Calculations on the nearest metal to an H on metal at interstitial H (charge -1) in gallium zinc oxide (amorphous, 5 Ga per 1 Zn) with HSE06 ΔSCF on r2SCAN geometries (remark: not checked against measurements; a learned potential made the glass; without the cell's charged background, about 0.2 eV higher per unit of positive charge; some sites include a lasting rearrangement of the glass; most sites probably have a lower form) yield a Ga 2p BE shift vs. the defect-free film's Ga mean (average of 7 Ga sites) of -0.26 eV, a Ga 2p XPS binding-energy shift from the element's average in the defect-free film (lowest of 7 sites occupied by Ga) of -0.70 eV, a Ga 2p chemical shift with respect to the average Ga 2p binding energy in the defect-free film, highest of 7 sites where that atom is gallium of 0.17 eV, a relative Ga 2p binding energy (Ga mean in the defect-free film set to zero), mean across the 3 sites with 3 O + 1 H coordination of -0.04 eV and a relative Ga 2p binding energy (Ga mean in the defect-free film set to zero), mean across the 3 sites with 4 O + 1 H coordination of -0.44 eV. With HSE06 + Boltzmann transport with a constant relaxation time, we obtain for PtCaSi [P2₁/c] (r²SCAN geometry, b < a < c setting) (remark: the same calculation in r2SCAN missed its lab check on Hall coefficients for a constant mean free path; a component's sign depends on the scattering that is assumed) an ordinary ⟨RH⟩ (295 K, B → 0, orientation average) of 7.87 ×10⁻¹⁰ m³/C. Calculations on oxygen-deficient m-HfO₂, S.G. P21/c, 1.56% of the oxygen sublattice vacant without charge compensation (in-plane lattice fixed to that of the (111)-oriented polar phase under -2% biaxial strain, own lowest-energy orientation, Hf₃₂O₆₃ supercell) with r2SCAN+rVV10 (remark: the monoclinic phase is strongly distorted) yield a density (ρ) of 10.239 g/cm3 and an effective phonon frequency of the polar modes of 319 cm⁻¹. With PBEsol ΔSCF on HSE06 geometries, we obtain for a Ge atom (bonded to 4 Si at 2.37 to 2.40 Å; 2.5 Å into the Si0.75Ge0.25 from the interface) in a stack of SiO₂/relaxed Si₀.₇₅Ge₀.₂₅(001) (remark: atoms' shifts narrowly missed their lab check; one small model of the interface; the alloy is an ordered stand-in) a germanium 2p binding energy minus its average over the interior of the Si₀.₇₅Ge₀.₂₅ of -0.13 eV, a germanium 2p binding energy shift excluding final-state effects, measured from the average line inside the Si₀.₇₅Ge₀.₂₅ of -0.17 eV and a final-state contribution to the Ge 2p core-level shift relative to the mean line inside the Si₀.₇₅Ge₀.₂₅ of 0.04 eV. With transition-state theory on ωB97M-V//r2SCAN+rVV10, we obtain for tetrakis(dimethylamido)hafnium adsorbed on m-ZrO₂(1̄11) hydroxylated with 4.5 bridging OH nm⁻² (in-plane cell area 1.33 nm²) (remark: not checked against measurements; includes a rearrangement of the surface) an Arrhenius activation energy for molecular desorption (250 °C) of 3.11 eV, a log10 of the first-order rate constant for molecular desorption in s⁻¹ at 150 °C of -11.8, a log10 of the first-order rate constant for molecular desorption in s⁻¹ at 250 °C of -4.7, a log10 of the first-order rate constant for molecular desorption in s⁻¹ at 350 °C of 0.1 and a log10 of the first-order rate constant for molecular desorption in s⁻¹ at 450 °C of 3.5. With LAK on r2SCAN geometries, we obtain for an O atom (bonded to 1 In and 2 Ga; 2.36 Å from the defect) at an O vacancy holding one H (charge +1; as H on metal; the missing O was bonded to 1 In and 3 Ga; nearest metals Ga at 1.6 Å, Ga at 2.3 Å, In at 2.4 Å, Ga at 2.5 Å and Ga at 3.1 Å) in non-crystalline In–Ga–Zn oxide with [In]:[Ga]:[Zn] = 1:3:2 (remark: such values missed their lab check; a learned potential made the glass) a ¹⁷O quadrupolar coupling constant C_Q of 5.45 MHz. With PBEsol (partly with r2SCAN force constants) + T-matrix and Boltzmann transport, we obtain for C on N's site in BN [F-43m] (charge -1, no free-carrier scattering, 1e20 defects/cm³) (remark: the same calculation in r2SCAN missed its lab check on dopants that give free carriers; the defect's scattering is probably a little low) an average inverse relaxation time for phonon-defect scattering at 3 THz of 0.0016 ns⁻¹, an average inverse relaxation time for phonon-defect scattering at 4 THz of 0.0057 ns⁻¹, an average inverse relaxation time for phonon-defect scattering at 6 THz of 0.033 ns⁻¹, an average inverse relaxation time for phonon-defect scattering at 8 THz of 0.10 ns⁻¹, an average inverse relaxation time for phonon-defect scattering at 12 THz of 0.44 ns⁻¹ and an average inverse relaxation time for phonon-defect scattering at 16 THz of 1.6 ns⁻¹. Calculations on gaseous GeCl3(StBu) (name: (tert-butanethiolato)trichlorogermane) with ωB97M-V without VV10//ωB97X-D3(BJ) (remark: not checked against measurements) yield an orientationally averaged static electronic polarizability of 21.2 Å3. With PBE0-D3(BJ)/SMD//B3LYP-D4, we obtain for the cleavage of the Ge-H bond in GeH₂(GeH₃)-H (Ge cluster model) by aqueous HF₂⁻ (3 extra explicit H2O, [etchant] = 1 M, direct route, no adduct) (remark: this method missed its lab check) a Gibbs free energy of association of the separated reactants into the reactant complex at 25 °C of 29.6 kJ mol⁻¹, a G(TS) − ΣG(isolated reactants) at 25 °C for Ge–F formation and Ge–H scission with H transfer of 130.9 kJ mol⁻¹ and a G(product complex) − G(separated reactants) at 25 °C of 36.8 kJ mol⁻¹. Calculations on the reaction Si-O + H2O → Si-OH + H-O of one molecule with one Si-O bond in phosphosilicate glass with one P to eight Si (modelled as Si32P4O74) (at one 1.63 Å bond picked for a low transition state, with the attacked Si bonded to 4 O, and the leaving O to 2 Si at an angle of 126° to the bond) with r2SCAN on r2SCAN+rVV10 geometries (remark: barely checked against measurements; the glass is a bond-switching model; probably about 0.2 eV too low, to judge by coupled cluster on molecules) yield a relative TS energy ΔETS (w.r.t. the gas-phase reactant and guest-free glass) of 0.48 eV and an energy barrier relative to the most stable pre-reaction complex at the bond of 0.71 eV. With r2SCAN ΔSCF, we obtain for Te on the O site in bixbyite In₂O₃ (charge 0, atom: O with 4 In at 2.10 to 2.57 Å and 1 Te at 2.68 Å, 2.7 Å from the defect) (remark: such values missed their lab check) an O 1s binding energy shift with respect to the pristine bulk of -0.62 eV, an O 1s BE shift due to initial-state effects, relative to the perfect lattice of -0.40 eV and a screening contribution to the O 1s binding-energy shift with respect to the pristine crystal of -0.22 eV. Calculations on the gas-phase dissociative ionization e⁻ + C6H5I → C6H4I (SMILES Ic1[c]cccc1) + H⁺ + 2 e⁻ (parent molecule: iodobenzene) with r2SCAN-D4//ωB97X-D3(BJ) yield a thermodynamic threshold (T = 0 K) of 18.19 eV.